First-principles data

HfZr7C4N in R3m | DFT-LDA | E_form: -1.0 eV atom⁻¹
K3Ba6SbP2O3 in C2/m | MACE-MPA-0 (machine-learned potential) | E_form: -1.4 eV atom⁻¹
Ni3Cd in I4/mmm | WC (remark: doubtful: it includes the strain energy of another functional's geometry) | E_form: 0.1 eV atom⁻¹
Li2SiSe3 in Cmc21 | DFT (PBEsol) | E_form: -0.9 eV atom⁻¹